With PBE+D3(BJ), we obtain for Mo₂ReS₆ (molybdenum rhenium sulfide) [Cm] a formation energy of -0.80 eV per atom.

With PBE, we obtain for TaSiC₂ [P3m1] a density of states within about 0.4 eV of the Fermi level of 0.226 states/eV per atom.

Calculations on ordered Cd₀.₈Zn₀.₂Te [Imm2] with MACE-MPA-0 (machine-learned potential) yield a volume of 35.3 Å³ per atom.

With PET-OMAD-S (machine-learned potential), we obtain for N substituting for Se in 1T-HfSe2 [P-3m1] (1 in 18) (remark: doubtful: it includes the strain energy of another functional's geometry) a substitution energy of 0.25 eV.